With r2SCAN, we obtain for the Ga2InN3(310) surface [Cmc2_1, orthorhombic] an E_surf of 1.69 J/m2. With r²SCAN+rVV10, we obtain for the Bi5InNa2(301) surface [I4/mmm, tetragonal] an E_surf of 0.44 J/m2. Calculations on the AsScTe(103) surface [Pnma, orthorhombic] with r2SCAN yield an E_surf of 0.61 J/m2. With r²SCAN+rVV10, we obtain for the Ag2HgSiTe4(001) surface [I-42m, tetragonal] (remark: may be polar) an E_surf of 0.78 J/m2.